First-principles data

Task: estimate the DFT (r2SCAN) result for orthorhombic IrSi in Pnma (MnP-type structure, axes b < a < c, in tension along [010], other stresses relaxed).
Answer: Ir-Si bond length (most elongated bond of this type) under a tensile strain of 0% 2.554 angstrom, Ir-Si bond length (most elongated bond of this type) under a tensile strain of 1% 2.558 angstrom, Ir-Si bond length (most elongated bond of this type) under a tensile strain of 2.5% 2.568 angstrom, Ir-Si bond length (most elongated bond of this type) under a tensile strain of 5% 2.587 angstrom, Ir-Si bond length (most elongated bond of this type) under a tensile strain of 7.5% 2.606 angstrom and Ir-Si bond length (most elongated bond of this type) under a tensile strain of 10% 2.624 angstrom